{"formula": "Sc2PdCu", "sg": "Fm-3m", "xc": "r2SCAN meta-GGA", "energy of formation [eV/atom]": -0.61}
{"formula": "scandium(III) telluride (Sc2Te3)", "sg": "R-3c", "xc": "r2SCAN meta-GGA", "energy of formation [eV/atom]": -1.42}
{"formula": "LuZrNO2", "sg": "Imma", "xc": "DFT (PBEsol)", "energy of formation [eV/atom]": -2.71}
{"formula": "Au2Ag2Sn", "sg": "C2/c", "xc": "r2SCAN meta-GGA", "energy of formation [eV/atom]": -0.05}
{"formula": "PbHg3S2Se2", "sg": "Fmm2", "xc": "PBEsol+D3(BJ)", "remark": "doubtful: it includes the strain energy of another functional's geometry", "energy of formation [eV/atom]": -0.20}
{"formula": "ZrFePb2O6", "sg": "Fm-3m", "xc": "DFT (PBEsol)", "remark": "doubtful", "energy of formation [eV/atom]": -1.88}
{"formula": "Rb2SCl4", "sg": "I4/mmm", "xc": "r2SCAN meta-GGA", "energy of formation [eV/atom]": -1.34}
{"formula": "CsKH2Br4", "sg": "I422", "xc": "SCAN", "energy of formation [eV/atom]": -1.25}
{"formula": "In2CoAu3Sn3", "sg": "P3m1", "xc": "HSE06 hybrid DFT", "remark": "not the ground state", "energy of formation [eV/atom]": -0.11}
{"formula": "Rh7Zn", "sg": "Fm-3m", "xc": "MS-PBEl", "energy of formation [eV/atom]": -0.08}
{"formula": "Pd2InPb3", "sg": "Fmm2", "xc": "DFT (PBEsol)", "energy of formation [eV/atom]": -0.26}
{"formula": "TaPt6Pb", "sg": "Cmmm", "case": "Cmmm order", "xc": "DFT (PBEsol)", "energy of formation [eV/atom]": -0.35}